Calculated properties

| Compound | Symmetry | Case | Method | Result |
|---|---|---|---|---|
| ordered In$_{0.5}$Ga$_{0.5}$N | P-4m2 | uniaxial [001] strain of +1.2% | SevenNet-0 (machine-learned potential) | elastic strain energy 0.739 meV/atom; uniaxial stress σ (positive in tension) 1.450 GPa |
| CuAu-I Ga$_{0.5}$Al$_{0.5}$As | - | uniaxial [001] strain of +0.8% | GFN1-xTB (tight binding) | elastic strain energy 0.232 meV/atom; uniaxial stress σ (positive in tension) 0.415 GPa |
| 2H-SiC | - | +1% (10-10) biaxial strain, out-of-plane dimension fixed | PET-OMat-S+D3(BJ) (machine-learned potential) | elastic strain energy 3.628 meV/atom; average in-plane normal stress (+ tensile, − compressive) 5.522 GPa |
| cubic AlP | - | ε$_{biax}$ = -0.8% in the (110) plane | DFT-LDA | elastic strain energy 1.470 meV/atom; average in-plane normal stress (+ tensile, − compressive) -1.480 GPa |
| rock-salt MgS | - | uniaxial [110] strain of -1.5% | SevenNet-0 (machine-learned potential) | elastic strain energy 1.215 meV/atom; uniaxial stress σ (positive in tension) -1.479 GPa |
| Al2 N3 Sc1 | I-4m2 | under uniaxial strain of -1.5% in the [110] direction, other dimensions fixed | DFT (PBEsol) | elastic strain energy 2.012 meV/atom; uniaxial stress σ (positive in tension) -3.526 GPa |
| wurtzite ZnS | - | ε$_{biax}$ = +1.6% in the (0001) plane | PET-OMat-S (machine-learned potential) | elastic strain energy 4.734 meV/atom; average in-plane normal stress (+ tensile, − compressive) 2.240 GPa |
| Al1 Ba1 Ge1 H1 | P3m1 | ε$_{biax}$ = -2% in the (0001) plane | r2SCAN meta-GGA | elastic strain energy 8.147 meV/atom; average in-plane normal stress (+ tensile, − compressive) -3.020 GPa |